Q: What does r2SCAN give for YRh5As2 in Immm (remark: metallic, and in good metals electrons carry most of the heat)?
A: The B/G is 2.50, the longitudinal elastic wave velocity (v$_l$) is 5.44 km/s, the shear wave velocity is 2.78 km/s, the average sound velocity is 3.11 km/s, the T$_D$ is 366 K and the κ$_{min}$ is 0.96 W m⁻¹ K⁻¹.

Task: estimate the r2SCAN+rVV10 result for NbOI2Br in C2.
Answer: B/G 1.57, longitudinal elastic wave velocity (v$_l$) 2.54 km/s, shear wave velocity 1.49 km/s, average sound velocity 1.65 km/s, T$_D$ 159 K and κ$_{min}$ 0.32 W m⁻¹ K⁻¹

Task: estimate the r2SCAN result for Ti$_2$RhIr in P4/mmm (remark: metallic, and in good metals electrons carry most of the heat).
Answer: B/G 3.04, longitudinal elastic wave velocity (v$_l$) 5.44 km/s, shear wave velocity 2.60 km/s, average sound velocity 2.93 km/s, T$_D$ 355 K and κ$_{min}$ 0.98 W m⁻¹ K⁻¹

Q: What does r2SCAN+U give for SrZn$_2$MnF$_8$ in I$\bar{4}$?
A: The B/G is 5.41, the longitudinal elastic wave velocity (v$_l$) is 4.65 km/s, the shear wave velocity is 1.79 km/s, the average sound velocity is 2.03 km/s, the T$_D$ is 258 K and the κ$_{min}$ is 0.83 W m⁻¹ K⁻¹.

Task: estimate the r2SCAN result for Ca4AuZn3 in Pmm2 (remark: metallic, and in good metals electrons carry most of the heat).
Answer: B/G 2.35, longitudinal elastic wave velocity (v$_l$) 3.71 km/s, shear wave velocity 1.93 km/s, average sound velocity 2.16 km/s, T$_D$ 218 K and κ$_{min}$ 0.48 W m⁻¹ K⁻¹

Task: estimate the r2SCAN result for Sc$_3$Ru$_4$Sn in R$\bar{3}$m (remark: metallic, and in good metals electrons carry most of the heat).
Answer: B/G 2.28, longitudinal elastic wave velocity (v$_l$) 5.60 km/s, shear wave velocity 2.94 km/s, average sound velocity 3.29 km/s, T$_D$ 387 K and κ$_{min}$ 1.0 W m⁻¹ K⁻¹

Task: estimate the r2SCAN result for Sr3Ru2Sn7 in Cmmm (remark: metallic, and in good metals electrons carry most of the heat).
Answer: B/G 2.86, longitudinal elastic wave velocity (v$_l$) 3.66 km/s, shear wave velocity 1.79 km/s, average sound velocity 2.01 km/s, T$_D$ 200 K and κ$_{min}$ 0.45 W m⁻¹ K⁻¹

Task: estimate the r2SCAN result for ScRu$_3$B$_4$ in Cmcm (remark: metallic, and in good metals electrons carry most of the heat).
Answer: B/G 1.65, longitudinal elastic wave velocity (v$_l$) 7.99 km/s, shear wave velocity 4.62 km/s, average sound velocity 5.13 km/s, T$_D$ 698 K and κ$_{min}$ 2.0 W m⁻¹ K⁻¹